First-principles data

At the r2SCAN+rVV10 level, Ti<sub>4</sub>Te<sub>5</sub> (C2/c, monoclinic) shows a formation energy of -0.85 eV/atom.
At the r2SCAN+U level, LiFe<sub>3</sub>Mo<sub>2</sub>O<sub>8</sub> (C2/m, monoclinic) shows a gain of the lowest order found, collinear or not, over the try's own of 11.1 meV per magnetic atom, a gain of a non-collinear order with the crystal held of 16.6 meV per magnetic atom, an angle between the nearest spins that lie on no one line of 124 °, a gain of a non-collinear order over the lowest collinear one of 11.1 meV per magnetic atom, a gain of a non-coplanar order over the lowest flat or collinear one of 0.0 meV per magnetic atom and a lead of the lowest order, collinear or not, over parallel spins of 286 meV per magnetic atom.
According to DFT-r2SCAN, Cs2InGaO4 (I-4) has a volume of 19.4 Å³/atom.
According to DFT-r2SCAN, Sc2TcO5 (P-1) has a volume of 12.1 Å³/atom.
At the DFT-r2SCAN level, the TiTaOs<sub>8</sub>(10-1) surface (Pm, monoclinic) shows a surface energy of 3.20 J/m2.
According to r2SCAN+U+rVV10, Fe(OH)<sub>3</sub>·H<sub>2</sub>O (R3, rhombohedral) has a formation energy of -1.18 eV/atom.
At the r2SCAN+rVV10 level, BiRh<sub>3</sub>S<sub>6</sub> (P2<sub>1</sub>/c, monoclinic) shows a magnetic moment of 0.00 μB/atom.
According to DFT-r2SCAN, Hf<sub>4</sub>CoPd<sub>5</sub>Sn<sub>4</sub> (P-42m, tetragonal) has a bulk modulus of 145 GPa.